Computed values

methyl-functionalized amorphous SiO2 (model of SiOCH) with 2.8 Si-CH3/nm² and 1.4 OH/nm², 1-octanethiol adsorbed, supercell area 2.90 nm², p_gas = 10 Pa | transition-state theory on HSE06-D3(BJ)//r²SCAN+rVV10 (remark: not checked against measurements; one patch of a glass that a learned potential made; the slab may have a lower form) | log10 of the equilibrium fractional coverage of the molecular (non-dissociated) precursor state at 250 °C, ignoring its reactions: -5.8